Calculated properties

At the GGA-PBE level, ordered Al0.5In0.5N [P4/mmm, no. 123] (remark: doubtful: it includes the strain energy of another functional's geometry) shows an E_mix (ref. AlN and InN, both Fm-3m) of 314.8 meV per atom. At the GGA-PBE level, ordered Al0.75In0.25N [Pm-3m, no. 221] (remark: doubtful: it includes the strain energy of another functional's geometry) shows an E_mix (ref. AlN and InN, both Fm-3m) of 275.4 meV per atom. According to rVV10, ordered Al0.25In0.75N [Pm-3m, no. 221] (remark: doubtful: it includes the strain energy of another functional's geometry) has an E_mix (ref. AlN and InN, both Fm-3m) of 191.6 meV per atom.